According to r²SCAN, an O atom (bonded to 1 In and 2 Ga; 3.73 Å from the defect) at an O vacancy holding two H (charge +2; as one H on metal and a hydroxyl; the missing O was bonded to 2 Ga and 2 Zn; nearest metals Ga at 1.8 Å, Ga at 1.9 Å, Zn at 2.6 Å, Zn at 3.4 Å and Zn at 3.6 Å) in amorphous InGaZnO4 of low density (5.24 g/cm³) (remark: not checked against measurements; a learned potential made the glass; includes a lasting rearrangement of the glass; without the cell's charged background, about 0.2 eV higher per unit of positive charge; with the core hole its sign may differ) has an initial-state O 1s binding energy relative to the average for oxygen in the defect-free film of 0.39 eV and an initial-state contribution to the O 1s binding energy shift, referenced to the same atom with no defect present of 0.18 eV.